DFT results

r²SCAN run on KNb2O4 [Pmm2] finished: calculated band gap = 0.00 eV
r²SCAN run on BaPdAl [Cmcm] finished: calculated band gap = 0.00 eV
HSE run on PdSb2F14 [P-1] finished: calculated band gap = 2.32 eV
r²SCAN run on Tb2Rh3Ge5 [Ibam] (remark: 4f levels left out) finished: calculated band gap = 0.00 eV
HSE run on Ba2AlSbO6 [Fm-3m] finished: calculated band gap = 3.27 eV